Simulation summary

| Compound | Case | Functional | Remark | Transition level above valence band of amorphous Al2O3 (+1/-1) [eV] |
|---|---|---|---|---|
| an O vacancy with added H near the interface of amorphous Al2O3 on amorphous SiO2 | 1.2 Å into the amorphous Al2O3 from interface 1 | HISS | one site in one model; the same calculation in HSE06 missed its lab check | 5.10 |